First-principles data

1. magnesium iodide, sheet, two layers, turned 180°, I over I: PBE+D3(BJ) adhesion energy between the two layers 0.140 J m-2